Q: What does DFT (PBEsol) give for BaCaHfZrO6 in Pmmm (pressure: 6 GPa)?
A: The longest distance from Hf to its first shell of neighbours is 2.039 Å and the change in volume is -3.235 %.

Q: What does DFT (PBEsol) give for HfZrTi2Si4 in Pm (+1.5% biaxial strain in the (010) plane)?
A: The longest distance from Hf to its first shell of neighbours is 2.887 Å and the strain normal to the (010) plane is -1.127 %.

Q: What does DFT (PBE) give for HfZr2TiO8 in Cm (pressure: 8 GPa)?
A: The longest distance from Hf to its first shell of neighbours is 2.106 Å and the change in volume is -4.205 %.

Task: estimate the DFT (PBE) result for HfTiFe2H2 in Amm2 (-1.6% biaxial strain in the (001) plane).
Answer: longest distance from Hf to its first shell of neighbours 2.365 Å and strain normal to the (001) plane 1.545 %

Task: estimate the DFT (PBE) result for HfZr3O8 in P1 (+1.5% uniaxial strain parallel to [001]).
Answer: longest distance from Hf to its first shell of neighbours 2.286 Å and mean transverse strain -0.371 %

Q: What does DFT (r2SCAN) give for HfTi3VN5 in Cm (-1% isotropic strain within the (100) plane)?
A: The longest distance from Hf to its first shell of neighbours is 2.201 Å and the strain normal to the (100) plane is 0.713 %.

Q: What does DFT (PBE) give for Hf2ZrTiO8 in Cmm2 (-2% uniaxial strain parallel to [100])?
A: The longest distance from Hf to its first shell of neighbours is 2.118 Å and the mean transverse strain is 0.324 %.

Q: What does DFT (PBE) give for Hf3Ta2NbC6 in C2/m (-2% biaxial strain in the (001) plane)?
A: The longest distance from Hf to its first shell of neighbours is 2.289 Å and the strain normal to the (001) plane is 1.266 %.

Task: estimate the DFT (PBEsol) result for HfTiO4 in P21/m (+2.4% uniaxial strain along [010]).
Answer: longest distance from Hf to its first shell of neighbours 2.296 Å and mean transverse strain -0.516 %

Task: estimate the DFT (PBE) result for HfTa3Si4 in Pmm2.
Answer: longest distance from Hf to its first shell of neighbours 2.994 Å

Q: What does DFT (PBE) give for Hf5N5O2 in C2/m (-1.6% isotropic strain within the (001) plane)?
A: The longest distance from Hf to its first shell of neighbours is 2.456 Å and the strain normal to the (001) plane is 1.243 %.

Task: estimate the DFT (LDA) result for HfZrO4 in Pmmn (-0.8% isotropic strain within the (001) plane).
Answer: longest distance from Hf to its first shell of neighbours 2.302 Å and strain normal to the (001) plane 0.373 %

Q: What does DFT (PBEsol) give for HfZr4V2N7 in Cm (-1% isotropic strain within the (001) plane)?
A: The longest distance from Hf to its first shell of neighbours is 2.321 Å and the strain normal to the (001) plane is 0.649 %.

Task: estimate the DFT (PBEsol) result for CaAl2HfO6 in Imm2 (at 6 GPa).
Answer: longest distance from Hf to its first shell of neighbours 2.103 Å and change in volume -3.030 %

Q: What does DFT (PBE) give for ferroelectric orthorhombic HfO2 (+2% isotropic strain within the (001) plane)?
A: The longest distance from Hf to its first shell of neighbours is 2.373 Å and the strain normal to the (001) plane is -0.969 %.

Q: What does DFT (PBEsol) give for Hf2SnGeO8 in Immm (-2.4% uniaxial strain parallel to [100])?
A: The longest distance from Hf to its first shell of neighbours is 2.092 Å and the mean transverse strain is 0.789 %.

Task: estimate the DFT (PBE) result for HfMoP2 in Imm2 (-1.6% uniaxial strain parallel to [001]).
Answer: longest distance from Hf to its first shell of neighbours 2.603 Å and mean transverse strain 0.448 %

Task: estimate the DFT (PBEsol) result for HfTiSiGe in Pm (-2% isotropic strain within the (001) plane).
Answer: longest distance from Hf to its first shell of neighbours 2.867 Å and strain normal to the (001) plane 2.032 %

Task: estimate the DFT (PBEsol) result for HfZr2NbO8 in Pmm2 (+2% isotropic strain within the (001) plane).
Answer: longest distance from Hf to its first shell of neighbours 2.083 Å and strain normal to the (001) plane -0.826 %

Task: estimate the DFT (PBEsol) result for HfTi3Si4 in Pm (-3% uniaxial strain parallel to [100]).
Answer: longest distance from Hf to its first shell of neighbours 2.801 Å and mean transverse strain 0.747 %

Task: estimate the DFT (LDA) result for Hf2AlTiC4 in Pmmm (-0.5% uniaxial strain parallel to [100]).
Answer: longest distance from Hf to its first shell of neighbours 2.240 Å and mean transverse strain 0.122 %

Task: estimate the DFT (PBE) result for Hf3ZrTa2N6 in C2 (+1.2% uniaxial strain parallel to [001]).
Answer: longest distance from Hf to its first shell of neighbours 2.295 Å and mean transverse strain -0.336 %

Task: estimate the DFT (PBE) result for HfWO4 in Pc (-2.25% isotropic strain within the (100) plane).
Answer: longest distance from Hf to its first shell of neighbours 2.587 Å and strain normal to the (100) plane 2.340 %

Q: What does DFT (r2SCAN) give for CaHf2O5 in Cmcm?
A: The longest distance from Hf to its first shell of neighbours is 2.291 Å.